Computed values

- decomposition of adsorbed SiH₂N(CH₃)₂ to adsorbed N(CH₃)₂ and adsorbed SiH₂ on the W(110) surface: harmonic transition-state theory on r2SCAN+rVV10//rev-vdW-DF2 (remark: the same calculation in rev-vdW-DF2 missed its lab check on barriers) log10 of the forward rate constant in s⁻¹ (200 °C) 9.9, log10 of the forward rate constant in s⁻¹ (300 °C) 10.6, log10 of the forward rate constant in s⁻¹ (400 °C) 11.1, log10 of the backward rate constant in s⁻¹ (300 °C, per site at unit coverages) 5.6
- elementary step CH₃OH* + O* → CH₃O* + OH* on Mo(110): harmonic transition-state theory on r2SCAN+rVV10//rev-vdW-DF2 (remark: the same calculation in rev-vdW-DF2 missed its lab check on barriers; a lower minimum lies just before the saddle) log10 of the forward rate constant in s⁻¹ (200 °C, per site at unit coverages) 11.6, log10 of the forward rate constant in s⁻¹ (300 °C, per site at unit coverages) 11.7, log10 of the forward rate constant in s⁻¹ (400 °C, per site at unit coverages) 11.7
- SiI₂N(CH₃)₂* → SiIN(CH₃)₂* + I* on the Si-terminated (10-11) surface of hexagonal MoSi₂: harmonic transition-state theory on RPBE//rev-vdW-DF2 log10 of the forward rate constant in s⁻¹ (200 °C) 12.3, log10 of the forward rate constant in s⁻¹ (300 °C) 12.3, log10 of the forward rate constant in s⁻¹ (400 °C) 12.4
- reaction Ir(chd)* → Ir(cyclo[CH2CHCHCHCHCH])* + H* on Ir(111), chd: 1,3-cyclohexadiene: harmonic transition-state theory on RPBE//rev-vdW-DF2 log10 of the forward rate constant in s⁻¹ (200 °C) 4.9, log10 of the forward rate constant in s⁻¹ (300 °C) 6.2, log10 of the forward rate constant in s⁻¹ (400 °C) 7.2, log10 of the backward rate constant in s⁻¹ (300 °C, per site at unit coverages) 5.6
- the reaction CCHCHC(O)CHC* → CCHCHCCHC* + O* on Rh(111): harmonic transition-state theory on r2SCAN+rVV10//rev-vdW-DF2 (remark: the same calculation in rev-vdW-DF2 missed its lab check on barriers; the slab's lower magnetic state isn't used) log10 of the forward rate constant in s⁻¹ (200 °C) 2.0, log10 of the forward rate constant in s⁻¹ (300 °C) 4.0, log10 of the forward rate constant in s⁻¹ (400 °C) 5.4, log10 of the backward rate constant in s⁻¹ (300 °C, per site at unit coverages) 0.5
- *NH₃ → *NH₂ + *H on Ru(0001) predosed with oxygen to 7.9 atoms nm⁻², 1.02 nm² of surface per periodic cell: harmonic transition-state theory on r2SCAN+rVV10//rev-vdW-DF2 (remark: the same calculation in rev-vdW-DF2 missed its lab check on clean surfaces' barriers) log10 of the forward rate constant in s⁻¹ (200 °C) -4.4, log10 of the forward rate constant in s⁻¹ (300 °C) -1.2, log10 of the forward rate constant in s⁻¹ (400 °C) 1.0, log10 of the backward rate constant in s⁻¹ (300 °C, per site at unit coverages) 4.9, log10 of the reaction probability per collision from the gas (300 °C, if the layer doesn't block it) -4.3
- AlH(CH₃)₂* → Al(CH₃)₂* + H* on Al/Ni-terminated NiAl(110) with 8.5 preadsorbed CO per nm², 0.94 nm² of surface per periodic cell: harmonic transition-state theory on optB88-vdW//rev-vdW-DF2 (remark: the same calculation in rev-vdW-DF2 missed its lab check on clean surfaces' barriers) log10 of the forward rate constant in s⁻¹ (200 °C) 9.6, log10 of the forward rate constant in s⁻¹ (300 °C) 10.1, log10 of the forward rate constant in s⁻¹ (400 °C) 10.4
- CHOH(ads) → COH(ads) + H(ads) on Si-terminated C54-phase TiSi₂(111): harmonic transition-state theory on rev-vdW-DF2 (remark: this method missed its lab check on barriers) log10 of the forward rate constant in s⁻¹ (200 °C) 7.0, log10 of the forward rate constant in s⁻¹ (300 °C) 8.1, log10 of the forward rate constant in s⁻¹ (400 °C) 8.9, log10 of the backward rate constant in s⁻¹ (300 °C, per site at unit coverages) 7.9
- surface reaction Al(CH₃CH(CH₂)CH₃)2I(ads) → Al(CH₃CH(CH₂)CH₃)I(ads) + CH₃CH(CH₂)CH₃(ads) on Al₃Ti(110) with Al termination: harmonic transition-state theory on optB88-vdW//rev-vdW-DF2 (remark: the same calculation in rev-vdW-DF2 missed its lab check on barriers; no saddle, as the path falls straight to the products) log10 of the forward rate constant in s⁻¹ (200 °C) 13.0, log10 of the forward rate constant in s⁻¹ (300 °C) 13.1, log10 of the forward rate constant in s⁻¹ (400 °C) 13.1, log10 of the backward rate constant in s⁻¹ (300 °C, per site at unit coverages) 9.4, log10 of the reaction probability per collision from the gas (300 °C) 0.0
- the reaction CH2CCHCCH2* → CH2CCHCCH* + H* on Al-terminated RuAl(100): harmonic transition-state theory on RPBE//rev-vdW-DF2 log10 of the forward rate constant in s⁻¹ (200 °C) -1.2, log10 of the forward rate constant in s⁻¹ (300 °C) 1.1, log10 of the forward rate constant in s⁻¹ (400 °C) 2.8, log10 of the backward rate constant in s⁻¹ (300 °C, per site at unit coverages) 5.9
- elementary step CHCHC(CHC)CHC* + O* → CCHC(CHC)CHC* + OH* on Ni(111): harmonic transition-state theory on optB88-vdW//rev-vdW-DF2 (remark: the same calculation in rev-vdW-DF2 missed its lab check on barriers) log10 of the forward rate constant in s⁻¹ (200 °C, per site at unit coverages) 0.0, log10 of the forward rate constant in s⁻¹ (300 °C, per site at unit coverages) 2.4, log10 of the forward rate constant in s⁻¹ (400 °C, per site at unit coverages) 4.0, log10 of the backward rate constant in s⁻¹ (300 °C, per site at unit coverages) 3.9